## low-density a-InGaZnO₄ (ρ = 5.24 g/cm³), Zn atom (bonded to 4 O; 2.98 Å from the defect) at an O vacancy (charge 0; the missing O was bonded to 1 In, 1 Ga and 1 Zn; nearest metals Ga at 1.4 Å, Zn at 1.8 Å, In at 2.2 Å, Zn at 3.0 Å and In at 3.5 Å)
LAK on r2SCAN geometries results
remark: such values missed their lab check; a learned potential made the glass
nuclear quadrupole coupling constant C_Q of ⁶⁷Zn: 25.7 MHz

## Mo(PF3)6 adsorbed on Mo(110)
RPBE//rev-vdW-DF2 results
remark: the same calculation in rev-vdW-DF2 missed its lab check
Ead (negative = bound): 0.37 eV
ΔE_form (ref. Mo(s), HF(g), PH₃(g), H₂(g)): -7.56 eV

## amorphous SiO2 with 4.1 OH per nm², reaction O-H* + WCl5 → O-WCl4* + HCl at a full inhibitor layer of acetic acid (bound by AcOH + OH* → C2H3O2* + H2O; 3.4 per nm²), less one molecule per cell,, 1.45 nm² cell, gas at 10 Pa
transition-state theory on rev-vdW-DF2//r2SCAN+rVV10 results
remark: not checked against measurements; an unconfirmed saddle; one patch of a glass that a learned potential made; the slab has a lower form; with estimated vibrations
kB T² d ln k/dT for the reaction from the adsorbed state at 400 °C: 1.29 eV
decadic logarithm of the rate coefficient in s⁻¹ for reaction out of the adsorbed state at 400 °C: 3.6
log10 of the reactive sticking probability at 400 °C: -6.2

## one C atom on free-standing monolayer 1H-WS2 with one S vacancy in the upper face
rev-vdW-DF2 on r2SCAN+rVV10 geometries results
remark: r2SCAN+rVV10 missed the one such barrier measured; bonds of the sheet break open; only between two bound sites, not for getting free; partly strain, at r2SCAN+rVV10's lattice constant
barrier to pass through the sheet from where it lands (from above): 5.04 eV
barrier to pass through the sheet from where it lands (from below): 0.93 eV

## bare Co(0001), Cl atom (in AlCl; bonded to Al) of reacted AlCl3 (split into AlCl (on Co) and 2 × Cl (on Co)), coverage 1.19 per nm²
r2SCAN ΔSCF on r2SCAN+rVV10 geometries results
remark: not checked against measurements; other products may be lower
Cl 2p3/2 CLS vs. Al-bonded Cl in gas-phase AlCl₃ (WF of the adsorbate-free surface added): -2.47 eV
initial-state contribution to the chlorine 2p3/2 chemical shift from chlorine bonded to aluminum in AlCl₃ vapour, corrected by adding the adsorbate-free substrate's work function: -0.26 eV
final-state component ΔE_final of the Cl 2p3/2 shift from Cl bonded to Al in AlCl₃ gas, after addition of the work function of the surface without adsorbate: -2.21 eV

## the gas-phase reaction cyclo[C(CH3)CH2CH2CHCHCH] → cyclo[C(CH2)CH2CHCHCHCH] + H2
r2SCAN+rVV10//PBE0-D3(BJ) results
remark: not checked against measurements
ΔH_rxn at 298 K: 115.1 kJ/mol

## hydroxylated monoclinic ZrO2(-111), with 4.5 bridging OH per nm², reaction C4H9O2* + H2 → C4H10O2 + H* at a full inhibitor layer of butanal (bound by butanal + H* → C4H9O*; 3.0 per nm²), 1.33 nm² cell
ωB97M-V//r2SCAN+rVV10 results
remark: r2SCAN+rVV10 missed its lab check on layers' densities and losses; the reference surface relaxed to a lower form
activation barrier from the adsorbed state: 1.43 eV
TS energy relative to separated reactants: 1.29 eV
ΔE_rxn (separated reactants → adsorbed products): 1.09 eV
ΔE, separated reactants → separated products: 2.67 eV
energy required to desorb the gaseous product: 1.58 eV

## Ru-on-Ru(0001) ALD (thermal, first reactant Ru(cod)(CO)₃, second CH₃CH₂I, third H₂), doses: 10 Pa for 2 s then 100 Pa for 10 s then 100 Pa for 10 s, with 5 s purges, cod: 1,5-cyclooctadiene
a mean-field microkinetic model on rev-vdW-DF2 (worse than guessing on published processes) results
remark: this model missed its lab check; the model has no sink for the precursor's carbon, so any that stays limits growth; no growth of Ru, with solid C favoured; that may be false, as this functional puts deposition too far uphill
net number of Ru atoms deposited per unit area per cycle at 100 °C: 0.00 atoms/nm²
net number of Ru atoms deposited per unit area per cycle at 200 °C: 0.00 atoms/nm²
net number of Ru atoms deposited per unit area per cycle at 300 °C: 0.00 atoms/nm²

## diamond cubic Si in Fd-3m, Pt on Si's site, charge +1, spin 1/2, about C3v symmetry, nucleus: Si with 4 Si at 2.36 Å, 9.81 Å from the atom with the most spin, mean of 3 alike
hybrid DFT (HSE06) results
remark: rough, as it's sensitive to the k-mesh; the isotropic part lacks core polarization
smallest-magnitude principal value of the ²⁹Si hyperfine tensor: -1.64 MHz
²⁹Si principal hyperfine coupling constant (intermediate in magnitude): -1.77 MHz
²⁹Si A-tensor eigenvalue of greatest magnitude: -5.09 MHz

## the gas-phase dissociation SbOBr⁻ → SbBr + O⁻
ωB97M-V//ωB97X-D3(BJ) results
remark: not checked against measurements
energy of dissociation at 0 K: 4.86 eV

## Hf(NMe2)4 adsorbed on hydroxylated monoclinic HfO2(-111), with 2.3 terminal OH and 2.3 bridging OH per nm², coverage 0.76 per nm², reacted: split into HfC6H18N3 (on Hf and O) and C2H7N (with H from the surface, unbound), 1 Hf-N bond opened
ωB97M-V//r2SCAN+rVV10 results
remark: not checked against measurements; other products may be lower
reactive chemisorption energy, gas-phase reference (negative = exothermic): -4.28 eV

## bare TiN(100), reaction [C2H2N3]* + Ru(EtCp)2 → EtCp* + [C2H2N3]Ru(EtCp)* (Ru(EtCp)2 = bis(ethylcyclopentadienyl)ruthenium) at a full inhibitor layer of 1,2,4-triazole (bound by triazole → C2H2N3* + ½ H2; 5.6 per nm²), less one molecule per cell,, 1.78 nm² cell, gas at 10 Pa
transition-state theory on rev-vdW-DF2//r2SCAN+rVV10 results
remark: not checked against measurements; a lower path may exist; from a constrained structure, not a true saddle; with estimated vibrations
kB T² d ln k/dT for the reaction from the adsorbed state at 250 °C: 5.75 eV
decadic logarithm of the rate coefficient in s⁻¹ for reaction out of the adsorbed state at 250 °C: -41.9
log10 of the reactive sticking probability at 250 °C: -52.8

## (111)-oriented CuO with a clean surface, reaction Cu* + SiCl4(g) → [1 Si in Cu's place, with 2 Cl adsorbed]* + CuCl2(g) at a top Cu atom (originally bonded to 3 O), 1.39 nm² cell
HSE06-D3(BJ)//r2SCAN+rVV10 results
remark: not checked against measurements; another spin state is close in energy; electrons also move or pair; its electronic state is in doubt; r2SCAN+rVV10 distorts this crystal's cell
conversion-step reaction energy (negative = exothermic): -1.85 eV

## AlH3(N(CH3)3) adsorbed on Al/Ni-terminated NiAl(110) precovered with 2.4 acac per nm², 1.64 nm² cell, acac: acetylacetonate
RPBE//rev-vdW-DF2 results
remark: the same calculation in rev-vdW-DF2 missed its lab check on clean surfaces; the clean surface's cell may differ in width
change in adsorbate binding energy from the clean surface (positive = weakened, negative = strengthened): 1.15 eV

## V_O defect in the interface region of a-HfO₂ on a-In₃GaZn₂O₈, 0.5 Å into the amorphous In3GaZn2O8 from interface 1, at a site bonded to 1 Ga + 1 Hf + 1 Zn
DFT (r2SCAN) results
remark: one site in one model; the glass itself may hold the carrier; a lower structure may be missing; the same calculation in HSE06 missed its lab check
Fermi level above the amorphous In₃GaZn₂O₈ VBM at which charge states +2 and 0 have equal formation energy: 0.87 eV

## NF₃ on bare C-type (bixbyite) Y₂O₃(111), coverage 0.52 per nm², intact
r2SCAN+rVV10 results
remark: at best metastable, as a reacted form is lower in r2SCAN+rVV10
net Bader charge of the adsorbate: -0.04 e
ΔE_vac on adsorption: -0.13 eV

## Si₃N₄ on (001)-oriented Si, model's 101 Si atoms bonded to four Si in the Si in a stack
PBEsol on HSE06 geometries results
remark: atoms' shifts narrowly missed their lab check; one small model of the interface; the frozen core made Si's shifts 12% too large in test molecules
⟨ΔEB⟩ of Si 2p (initial state, zero at the mean line inside the Si): -0.02 eV
lower end of the range of initial-state Si 2p binding energy shifts from the average line inside the Si: -0.42 eV
max initial-state ΔEB(Si 2p) relative to the mean EB inside the Si: 0.63 eV

## AcOOH-mediated oxidation of the silicon model compound Si(OH)₂F–SiH₃ at its Si–Si bond in water, 3 further explicit waters, etchant at 1 mol/L, multistep oxidation
PBE0-D3(BJ)/SMD//B3LYP-D4 results
remark: this method missed its lab check
Gibbs free energy of activation ΔG‡ at 25 °C for the greatest climb from the reactants or any previously reached minimum: 51.8 kJ/mol
log10 k (Eyring, per bond, k in s⁻¹, 25 °C, 1 M etchant): 3.7

## β-Si3N4(0001) with 6.0 NH2 and 6.0 NH per nm², Hf atom (in C6H23HfN6Ti; bonded to 3 N, and to 4 N of the surface) of the adsorbed product of the step Hf-N-H* + Ti(NMe2)4 → Hf-N-Ti(NMe2)3* + HNMe2 (earlier: HfCl4 binds at N-H and loses Cl as HCl, then NH3 replaces the grafted group's Cl with NH2, releasing HCl (three times)), coverage 0.67 per nm²
HSE06 ΔSCF on r2SCAN+rVV10 geometries results
remark: its lab check passed, but had no case like this; its calibration, in a metal, may not carry over; the product may have lower forms; less sure for a transition metal in a compound
Hf 4f7/2 XPS peak position on a binding-energy scale zeroed at the adsorbate-free surface's vacuum level and calibrated with one measured line: 19.04 eV

## gas-phase dissociative electron attachment e⁻ + TaCl(OMe) → Ta(OMe) + Cl⁻
ωB97M-V//ωB97X-D3(BJ) results
remark: not checked against measurements; a ground state's spin is unsure; spin-contaminated
minimum energy thermochemically required for the reaction at 0 K: 1.83 eV

## gaseous HfCl4(AsH3), name: (arsine)tetrachlorohafnium
B2GP-PLYP-D3(BJ)//ωB97X-D3(BJ) results
remark: not checked against measurements
vertical ionization energy: 10.36 eV
AIE: 9.56 eV
VEA: 0.49 eV
adiabatic electron affinity (AEA): 0.99 eV
anion vertical detachment energy: 1.74 eV

## polar orthorhombic (Pca21) Hf0.5Zr0.5O2 with Ti on 3.12% of the cation sites, stress-free, one quasi-random Zr16Hf15TiO64 cell, uniform polarization reversal with oxygen crossing the cation planes, through Pbcm
DFT-PBEsol results
remark: not checked against measurements
switching barrier Eb: 144.1 meV per formula unit
energy of the switched state relative to the initial state, with the dopant sites unchanged: 0.0 meV per formula unit
half of the polarisation reversal 2P_s along the c-axis: 67.3 μC/cm2

## vitreous Al₂O₃, one Kr atom, at one cell's lowest site, centred 2.48 Å from the nearest atom of the undisturbed glass, closest contact Kr to O 2.71 Å
r2SCAN+rVV10 results
remark: not checked against measurements; a learned potential made the glass
insertion energy (from the gas phase, negative when bound): 1.19 eV
ZPE term in the dissolution energy: 0.02 eV

## AlRu in Pm-3m, freestanding 1.9-nm-thick (110)-oriented thin film, 9 atomic layers, with 7.9 O atoms/nm² adsorbed in an ordered layer on the top face
PBEsol on rescaled r2SCAN geometries results
remark: functionals differ widely on its moments
electronic density of states D(EF) per atom of the conducting material: 0.849 states/(eV atom)

## LiIr3 in Imm2, r2SCAN structure, axes a < c < b
r2SCAN + SOC results
a-axis ρ₀λ figure of merit in the constant-mean-free-path approximation: 5.84 ×10⁻¹⁶ Ω m²
ρ₀λ product along b (constant mean free path approximation): 12.2 ×10⁻¹⁶ Ω m²
resistivity–mean free path product for transport along c, constant-λ approximation: 9.96 ×10⁻¹⁶ Ω m²
ratio λ/⟨σ⟩ of mean free path to direction-averaged conductivity (constant λ): 8.48 ×10⁻¹⁶ Ω m²

## CeO₂ in Fm-3m, fluorite-type structure, in shear on (001) along [110], other stresses relaxed
DFT (r2SCAN) results
τ_true at shear strain γ = 21%: 9.50 GPa

## a-GaZnO (Ga:Zn = 1:5), O atom (bonded to 4 Zn; 2.85 Å from the defect) at an O vacancy holding two H (charge 0; as two H on metals; the missing O was bonded to 2 Ga and 1 Zn; nearest metals Ga at 1.7 Å, Zn at 1.9 Å, Ga at 2.9 Å, Zn at 3.4 Å and Zn at 3.6 Å)
DFT (r2SCAN) results
remark: such values missed their lab check; a learned potential made the glass; includes a lasting rearrangement of the glass
nuclear quadrupole coupling constant C_Q of ¹⁷O: 1.77 MHz
asymmetry parameter of the nuclear quadrupole interaction: 0.50

## gas-phase reaction AsH2(OMe) → AsH + MeOH
transition-state theory on ωB97M(2)//PBE0-D3(BJ) results
remark: not checked against measurements; the products need a change of spin
lg(k∞/s⁻¹) at T = 200 °C: -10.2
lg(k∞/s⁻¹) at T = 300 °C: -6.0
lg(k∞/s⁻¹) at T = 400 °C: -3.1

## AlN (wurtzite), In content 33.3% of cation sites, (0001) film at -3% biaxial strain, one quasi-random Al32In16N48 cell, single domain
DFT (LDA) results
remark: not checked against measurements
piezoelectric constant e33: 0.91 C/m2
piezoelectric constant e31: -0.81 C/m2
piezoelectric constant e15: -0.61 C/m2
thin-film piezoelectric stress constant e31,f (clamped): -1.08 C/m2

## an extra Mo atom in organosilicate glass (SiCOH) with CH2 as a quarter of its bridges, charge +2, Fermi level at mid-gap, mean over cells' lowest sites
DFT (r2SCAN) results
remark: not checked against measurements; the glass is a bond-switching model
solution energy with bulk molybdenum as the reference state: 6.29 eV
E_sol vs. isolated Mo atom: 0.68 eV

## the reaction MoCl5* + SiCl3* → MoCl4* + SiCl4* on Si-terminated Mo3Si(110)
harmonic transition-state theory on r2SCAN+rVV10//rev-vdW-DF2 results
remark: the same calculation in rev-vdW-DF2 missed its lab check on barriers; a lower minimum than the products' lies just after the saddle
base-10 logarithm of the per-site reverse rate constant in s⁻¹ at 300 °C and unit coverages: 12.1

## W(110) with adsorbed BH₂OH
rev-vdW-DF2 results
remark: this method missed its lab check on binding energies
harmonic Gibbs free energy of adsorption at 10 Pa and 200 °C: -1.05 eV
harmonic Gibbs free energy of adsorption at 10 Pa and 300 °C: -0.77 eV
harmonic Gibbs free energy of adsorption at 10 Pa and 400 °C: -0.50 eV